According to DD-RSH-CAM, Na on the B site in cubic boron phosphide has a nearest-neighbor Na-P distance (charge state +2) of 2.34 angstrom, a sodium displacement from the lattice site in the +2 charge state of 0.75 angstrom, a nearest-neighbor Na-P distance (charge state +1) of 2.31 angstrom, a sodium displacement from the lattice site in the +1 charge state of 0.71 angstrom, a nearest-neighbor Na-P distance (charge state 0) of 2.31 angstrom and a sodium displacement from the lattice site in the 0 charge state of 0.75 angstrom.